DFT results

r²SCAN on r²SCAN+rVV10 geometries predicts that a surface Ga atom (bonded to 4 O; 1.5 Å below the surface's top heavy atom; one of 4 alike) of bare (010)-oriented β-Ga2O3 surface (remark: the surface is metastable, as it has a lower form) has an atoms-in-molecules (AIM) charge on Ga in the ground state of 1.89 e and a Ga Bader charge (core-hole state, incl. hole charge) of 2.29 e.
HSE06 on r²SCAN geometries predicts that an O atom (bonded to 3 In and 1 Zn; to 3 In without the defect; 2.58 Å from the defect) at an O vacancy (charge +2; the missing O was bonded to 1 In, 1 Ga and 2 Zn; nearest metals Zn at 1.9 Å, Ga at 2.1 Å, Zn at 2.5 Å, In at 3.0 Å and Ga at 3.1 Å) in amorphous InGaZnO4 (remark: such values missed their lab check; a learned potential made the glass) has a ¹⁷O QCC (C_Q) of 2.69 MHz.
LDA gives 3-layer WS2 with AbA BcB AbA stacking (sites lettered from the bottom, anions in capitals, doped by two symmetric gates, carriers at 300 K, atoms held fixed) (remark: not checked against measurements) a fraction of holes in layer 1 from the bottom at p = 3×10¹³ cm⁻² of 0.22, a fraction of holes in layer 2 from the bottom at p = 3×10¹³ cm⁻² of 0.56, a fraction of holes in layer 3 from the bottom at p = 3×10¹³ cm⁻² of 0.22, a fraction of holes in layer 1 from the bottom at p = 1×10¹³ cm⁻² of 0.20, a fraction of holes in layer 2 from the bottom at p = 1×10¹³ cm⁻² of 0.59 and a fraction of holes in layer 3 from the bottom at p = 1×10¹³ cm⁻² of 0.20.
HSE06 predicts that PtMgSr [#62] (r2SCAN structure, axes b < a < c) has an areal ballistic conductance for transport normal to the (001) plane of 0.305 ×10¹⁵ S/m², an areal ballistic conductance for transport normal to the (100) plane of 0.300 ×10¹⁵ S/m², an areal ballistic conductance for transport normal to the (010) plane of 0.351 ×10¹⁵ S/m², an areal ballistic conductance for transport normal to the (110) plane of 0.369 ×10¹⁵ S/m², an areal ballistic conductance for transport normal to the (101) plane of 0.299 ×10¹⁵ S/m² and an areal ballistic conductance for transport normal to the (011) plane of 0.354 ×10¹⁵ S/m².